[r2SCAN+rVV10] C6H5N3O2 [P212121]: calculated band gap = 2.0 eV
[r2SCAN+rVV10] Rb2SeBr6 [Fm-3m]: mean Bader charge (Rb) = 0.87 e, mean Bader charge (Se) = 0.87 e, mean Bader charge (Br) = -0.43 e